Computed values

We ran HSE06 on an interfacial N dangling bond backed by two Si and one Ga, with H added, in Si$_3$N$_4$ on the polar faces of Al$_{0.25}$Ga$_{0.75}$N (a-Si$_3$N$_4$, 1.3 Å from interface 1 on metal-polar Al$_{0.25}$Ga$_{0.75}$N(0001)) (remark: one site in one model; shallow levels aren't counted; a lower structure may be missing; a form with H as a separate proton is probably lower) and found that its lowest-energy charge state over the entire Al$_{0.25}$Ga$_{0.75}$N bandgap is 0.00 e.